Computed values

ωB97M-V/C-PCM//B3LYP-D4 gives the aqueous oxidation of the In-P bond of In(OH)2(H2O)-PH2 (a cluster model of InP) by HO2⁻ (3 further explicit waters, etchant at 1 mol/L, multistep oxidation) (remark: this method missed its lab check; in ωB97M-V/SMD it lies below a neighboring minimum, so is no barrier from that side; includes the metal's uptake of water; the metal may hold too few waters) a ΔG(separated reactants → transition state 2) for forming the In–O bond at 25 °C of -360.3 kJ/mol.
ωB97M-V/C-PCM//B3LYP-D4 gives the aqueous oxidation of the Si-Ge bond of SiH(OH)2-GeH3 (a cluster model of SiGe) by H2O2 with F⁻ (3 further explicit waters, etchant at 1 mol/L, its parts already together, multistep oxidation) (remark: this method missed its lab check; in ωB97M-V/SMD it lies below a neighboring minimum, so is no barrier from that side) a ΔG_TS2 relative to the free reactants (Si-Ge breaking, T = 25 °C) of 7.2 kJ/mol.
PBE0-D3(BJ)/SMD//B3LYP-D4 predicts that aqueous Zr-O scission with H₃PO₄ as the etching species (Zr(OH)₃-OZr(OH)₃ cluster for ZrO₂) (4 additional explicit H₂O, etchant at 1 mol L⁻¹, path starting with binding of the new group at the metal center) (remark: this method missed its lab check; in ωB97M-V/SMD it lies below a neighboring minimum, so is no barrier from that side; includes the metal's uptake of water; the metal may hold too few waters; forms with a further bridge, which can be much lower, were left out) has a ΔG of TS2 vs. separated reactants (H transfer, 25 °C) of -88.7 kJ/mol.
PBE0-D3(BJ)/SMD//B3LYP-D4 gives the aqueous cleavage of the Hf-O bond of Hf(OH)3-OAl(OH)2(H2O) (a cluster model of doped or mixed HfO2) by F⁻ (3 additional explicit H₂O, etchant at 1 mol L⁻¹, path starting with binding of the new group at the metal center) (remark: this method missed its lab check; includes the metal's uptake of water; the metal may hold too few waters; forms with a further bridge, which can be much lower, were left out) a ΔG_TS2 relative to the free reactants (Hf-O breaking, T = 25 °C) of -31.8 kJ/mol.
ωB97M-V/SMD//B3LYP-D4 predicts that the In(OH)₂(H₂O)-AsH₂ + H₂O₂ reaction in water (In–As bond oxidation, cluster model of InAs) (extra explicit H2O: 6, etchant: 1 mol/L, reaction type: multistep oxidation) (remark: this method missed its lab check; probably too high, as this functional overestimates saddles with a long O-O bond; includes the metal's uptake of water; the metal may hold too few waters) has a free energy of the second transition state (formation of the As-O bond, cleavage of the In-As and O-O bonds and hydrogen transfer) with respect to the isolated reactants at 25 °C of 96.7 kJ/mol.
PBE0-D3(BJ)/SMD//B3LYP-D4 predicts that the aqueous cleavage of the Si-Ge bond of Si(OH)3-GeH3 (a cluster model of SiGe) by water (helped by NH3) (3 further explicit waters, etchant at 1 mol/L, associative path) (remark: this method missed its lab check; in ωB97M-V/SMD it lies below a neighboring minimum, so is no barrier from that side) has a ΔG of TS2 vs. separated reactants (H transfer, 25 °C) of 48.2 kJ/mol and a relative Gibbs energy of TS3 (Si-Ge scission, 25 °C, separated reactants = 0) of 41.9 kJ/mol.
PBE0-D3(BJ)/SMD//B3LYP-D4 predicts that the aqueous cleavage of the Si-O bond of Si(OH)3-OC(O)CH3 (a cluster model of deposited SiO2) by HF with H3O⁺ (with 3 extra water molecules treated explicitly, 1 mol L⁻¹ preassembled etchant, via an associative pathway) (remark: this method missed its lab check; in ωB97M-V/SMD it lies below a neighboring minimum, so is no barrier from that side) has a ΔG_TS2 relative to the free reactants (Si-O breaking, T = 25 °C) of 9.9 kJ/mol.
r2SCAN-D4/SMD//B3LYP-D4 gives the combined attack of HF(aq) and H₃O⁺(aq) that cleaves the Si–N bond in silicon nitride modeled as the cluster Si(NHSiH₃)₂F-NHSiH₃ (with 3 extra water molecules treated explicitly, 1 mol L⁻¹ preassembled etchant, via an associative pathway) (remark: this method missed its lab check; in ωB97M-V/SMD it lies below a neighboring minimum, so is no barrier from that side) a ΔG of TS2 vs. separated reactants (H transfer, 25 °C) of -17.5 kJ/mol.
LC-ωPBE-D3(BJ)/SMD//B3LYP-D4 predicts that the aqueous cleavage of the Si-O bond of Si(OH)2-O in the ring Si(OH)2O(SiH2O)4 (a cluster model of SiO2) by HF2⁻ with NH4⁺ (3 further explicit waters, etchant at 1 mol/L, its parts already together, associative path) (remark: this method missed its lab check; in ωB97M-V/SMD it lies below a neighboring minimum, so is no barrier from that side) has a ΔG of TS2 vs. separated reactants (H transfer, 25 °C) of 32.9 kJ/mol.
r2SCAN-D4/SMD//B3LYP-D4 predicts that the aqueous cleavage of the Ge-N bond of GeF3-NHGe(OH)3 (a cluster model of the oxidised surface of a nitride of Ge) by HF2⁻ (3 further explicit waters, etchant at 1 mol/L, associative path) (remark: this method missed its lab check; in ωB97M-V/SMD it lies below a neighboring minimum, so is no barrier from that side) has a free energy of the second transition state (3 hydrogen transfers) with respect to the isolated reactants at 25 °C of -45.5 kJ/mol.
PBE0-D3(BJ)/SMD//B3LYP-D4 gives the hydrolytic scission of the Si–N linkage of Si(OSiH₃)₃-NHSiH₃, a molecular model of silicon oxynitride, facilitated by NH₃ in aqueous medium (extra explicit waters: 3, etchant: 1 M, mechanism: associative) (remark: this method missed its lab check; in ωB97M-V/SMD it lies below a neighboring minimum, so is no barrier from that side) a ΔG of TS2 vs. separated reactants (H transfer, 25 °C) of 49.9 kJ/mol.
ωB97M-V/SMD//B3LYP-D4 predicts that H₃O⁺-mediated Si–C bond hydrolysis in Si(OH)₃–CH₃ (low-k SiCOH cluster model) in aqueous solution (4 additional explicit water molecules, 1 M etchant, dissociative pathway) (remark: this method missed its lab check; in ωB97M-V/SMD it lies below a neighboring minimum, so is no barrier from that side; probably too high, as the hydronium must stay beside the bond) has a ΔG of TS2 vs. separated reactants (H transfer, 25 °C) of 124.4 kJ/mol.
r2SCAN-D4/SMD//B3LYP-D4 predicts that the aqueous-phase attack of the HF₂⁻ ion that cleaves the Si–N bond of SiF₃-NHSiF₃ (a cluster representing silicon nitride) (extra explicit waters: 3, etchant: 1 M, mechanism: associative) (remark: this method missed its lab check; in ωB97M-V/SMD it lies below a neighboring minimum, so is no barrier from that side) has a free energy of the second transition state (2 hydrogen transfers) with respect to the isolated reactants at 25 °C of -33.2 kJ/mol.
LC-ωPBE-D3(BJ)/SMD//B3LYP-D4 predicts that the aqueous cleavage of the Si-O bond of SiH(SiH3)2-OH (a cluster model of silicon) by F⁻ (extra explicit waters: 3, etchant: 1 M, mechanism: associative) (remark: this method missed its lab check; in ωB97M-V/SMD it lies below a neighboring minimum, so is no barrier from that side) has a relative Gibbs energy of TS2 at 25 °C (Si-O cleavage and 2 H transfers, separated reactants set to zero) of 86.8 kJ/mol.
LC-ωPBE-D3(BJ)/SMD//B3LYP-D4 gives Si-Br bond cleavage in Si(SiH₃)₃-Br (cluster model of halogen-etched Si) by aqueous HF₂⁻ (1 explicit waters beyond the reactants, c(etchant) = 1 mol/L, associative) (remark: this method missed its lab check; no saddle was found, so a constrained structure stands in for it; with so few waters the separated reactants lie too high, so the etchant seems too reactive) a ΔG_TS2 relative to the free reactants (Si-Br breaking, T = 25 °C) of 1.1 kJ/mol.
ωB97M-V/SMD//B3LYP-D4 gives the aqueous cleavage of the Sn-O bond of Sn(OH)3-OSn(OH)3 (a cluster model of SnO2) by F⁻ (6 further explicit waters, etchant at 1 mol/L, a path on which the metal first binds the new group) (remark: this method missed its lab check; no saddle was found, so a constrained structure stands in for it; includes the metal's uptake of water; the metal may hold too few waters; forms with a further bridge, which can be much lower, were left out) a ΔG_TS2 relative to the free reactants (Sn-O breaking, T = 25 °C) of -97.0 kJ/mol.
ωB97M-V/SMD//B3LYP-D4 gives the aqueous cleavage of the Hf-O bond of Hf(OH)3-OZr(OH)3 (a cluster model of doped or mixed HfO2) by H3PO4 (3 further explicit waters, etchant at 1 mol/L, a path on which the metal first binds the new group) (remark: this method missed its lab check; in ωB97M-V/SMD it lies below a neighboring minimum, so is no barrier from that side; a structure keeps a stray imaginary mode; includes the metal's uptake of water; the metal may hold too few waters; forms with a further bridge, which can be much lower, were left out) a ΔG of TS2 vs. separated reactants (H transfer, 25 °C) of -114.2 kJ/mol.
ωB97M-V/SMD//B3LYP-D4 predicts that SiO₂ etching in water (cluster Si(OSiH₃)₂(OH)-OH, Si-O bond broken by 2 HF) (with 3 extra water molecules treated explicitly, 1 mol L⁻¹ preassembled etchant, via an associative pathway) (remark: this method missed its lab check; in ωB97M-V/SMD it lies below a neighboring minimum, so is no barrier from that side) has a ΔG of TS2 vs. separated reactants (H transfer, 25 °C) of 46.1 kJ/mol.
r2SCAN-D4/SMD//B3LYP-D4 gives aqueous OH⁻ attack on the Si-H bond of Si(SiH₃)F₂-H, a cluster model of silicon, in the presence of N(CH₃)₄⁺ (with 3 extra water molecules treated explicitly, 1 mol L⁻¹ preassembled etchant, via an associative pathway) (remark: this method missed its lab check; no saddle was found, so a constrained structure stands in for it; in ωB97M-V/SMD it lies below a neighboring minimum, so is no barrier from that side) a ΔG_TS2 relative to the free reactants (Si-H breaking, T = 25 °C) of -8.5 kJ/mol.
LC-ωPBE-D3(BJ)/SMD//B3LYP-D4 predicts that the scission by aqueous OH⁻ of the Ge–N bond in a GeF₃-NH₂ cluster modeling the oxidized surface of germanium nitride (extra explicit waters: 3, etchant: 1 M, mechanism: associative) (remark: this method missed its lab check; in ωB97M-V/SMD it lies below a neighboring minimum, so is no barrier from that side) has a ΔG(separated reactants → transition state 2) for forming the Ge–O bond at 25 °C of -59.7 kJ/mol.
ωB97M-V/C-PCM//B3LYP-D4 predicts that Si–N bond cleavage in Si(CH₃)₂(NH₂)-NHSiH₃ (a cluster model of SiCN) by aqueous F⁻ in the presence of NH₄⁺ (with 3 extra water molecules treated explicitly, 1 mol L⁻¹ preassembled etchant, via an associative pathway) (remark: this method missed its lab check; in ωB97M-V/SMD it lies below a neighboring minimum, so is no barrier from that side) has a ΔG_TS2 relative to the free reactants (Si-N breaking, T = 25 °C) of 38.7 kJ/mol.
r2SCAN-D4/SMD//B3LYP-D4 predicts that OH⁻-induced Ge-H bond rupture in the GeH₂(GeH₃)-H germanium cluster, with N(CH₃)₄⁺, in water (direct reaction with 1 M pre-associated etchant without forming an adduct, 3 extra explicit solvent waters) (remark: this method missed its lab check; in ωB97M-V/SMD it lies below a neighboring minimum, so is no barrier from that side) has a ΔG of TS2 vs. separated reactants (H transfer, 25 °C) of 97.8 kJ/mol.
ωB97M-V/C-PCM//B3LYP-D4 predicts that the aqueous cleavage of the Sn-O bond of Sn(OH)3-OIn(OH)2(H2O) (a cluster model of an oxide of In, Ga, Zn or Sn, such as IGZO or ITO) by HCl (3 further explicit waters, etchant at 1 mol/L, its parts already together, a path on which the metal first binds the new group) (remark: this method missed its lab check; includes the metal's uptake of water; the metal may hold too few waters; forms with a further bridge, which can be much lower, were left out) has a ΔG_TS2 relative to the free reactants (Sn-O breaking, T = 25 °C) of -122.6 kJ/mol and a product-complex free energy at 25 °C, referenced to the free reactants of -129.8 kJ/mol.
PBE0-D3(BJ)/SMD//B3LYP-D4 predicts that aqueous Si-O scission with H₃PO₄ as the etching species (Si(OSiH₃)(OH)₂-OSiH₃ cluster for SiO₂) (extra explicit waters: 4, etchant: 1 M, mechanism: associative) (remark: this method missed its lab check; in ωB97M-V/SMD it lies below a neighboring minimum, so is no barrier from that side) has a ΔG of TS2 vs. separated reactants (H transfer, 25 °C) of 65.0 kJ/mol and a relative Gibbs energy of TS3 (Si-O scission, 25 °C, separated reactants = 0) of 67.8 kJ/mol.
r2SCAN-D4/SMD//B3LYP-D4 predicts that H₃PO₄-assisted hydrolysis of the Si–H bond of the silicon cluster model Si(SiH₃)₂(OH)-H in aqueous solution (extra explicit waters: 3, etchant: 1 M, mechanism: associative) (remark: this method missed its lab check; in ωB97M-V/SMD it lies below a neighboring minimum, so is no barrier from that side) has a ΔG of TS2 vs. separated reactants (H transfer, 25 °C) of 92.5 kJ/mol.